DFT results

Calculations on a neutral vacancy on the Mo sublattice (V_Mo) in Ta3W4Mo2 in P-3m1 (36-atom supercell, referenced to the pure elements) with r2SCAN meta-GGA yield a formation energy E_f of 5.32 eV. Calculations on SrMgPtGa2 in Imm2 with DFT (PBEsol) yield a ΘD (elastic) of 225.8 K. Calculations on Mg11AuZn2Ga2 in P1 (dopants far apart) with DFT (PBEsol) yield a unit-cell edge length a of 8.400 Å, a cell length b of 9.561 Å, a c lattice constant of 9.591 Å and a minimum Au–Au separation of 4.864 Å. With MS0, we obtain for Sr2Bi3 in Immm (remark: doubtful: it includes the strain energy of another functional's geometry) a formation energy from the elements of -0.75 eV atom⁻¹. Calculations on K2NaGaH6 in Fm-3m with r2SCAN meta-GGA yield a theoretical electronic band gap of 1.51 eV. With HISS, we obtain for an IrZn2Ge(0001) slab in P63/mmc (16.4 Å thick film) (remark: doubtful: it includes the strain energy of another functional's geometry) a surface energy γ of 1.18 J/m². Calculations on the (100) surface of YZrAs in I4/mmm (8.1 Å film) with DFT (PBEsol) yield a WF of 3.52 eV. Calculations on a neutral Ti-on-Ru antisite (next to 6 Ru, 4 Sc and 4 Ti) in ScTi2Ru3 in P4/mmm (54-atom cell, from the pure elements) with OFR2 (remark: doubtful: it includes the strain energy of another functional's geometry) yield a formation energy E_f of 1.92 eV. With PET-OMat-S (machine-learned potential), we obtain for substitutional Cr on the Nb site (Cr_Nb) in VTa2NbC4 in R-3m (site fraction 1/4) a substitutional energy of 1.61 eV. Calculations on a TiTa2Nb6(001) slab in C2/m (10.0 Å thick film) with HSE06 hybrid DFT yield a theoretical electronic band gap of 0.00 eV. Calculations on substitutional Sr on the La site (Sr_La) in Ba2LaTaO6 in R-3 (site fraction 1/4) with OFR2 yield a total magnetization of the cell of 0.999 μ_B and a max. atomic spin moment ms of 0.053 μ_B. With HSE06 hybrid DFT, we obtain for an ordered Ba0.8Ca0.2Te(11-20) slab in R-3m (7.2 Å thick film) a surface energy γ of 0.57 J/m². With DFT-LDA, we obtain for the (001) surface of MoSn2O6 in P42/mnm (19.4 Å film) a net spin moment of 0.07 μB/atom. With OFR2, we obtain for a Mg5Sn2(110) slab in Ibam (13.1 Å thick film) (remark: doubtful: it includes the strain energy of another functional's geometry) a surface energy γ of 0.53 J/m². With HSE06 hybrid DFT, we obtain for a (110) slab of cobalt ditelluride (CoTe2) in C2/m (10.0 Å thick film) (remark: doubtful: it includes the strain energy of another functional's geometry) a surface energy γ of 0.77 J/m². With DFT (PBEsol), we obtain for the (110) surface of YPtGa4 in Cmcm (12.2 Å film) a surface energy γ of 1.29 J/m².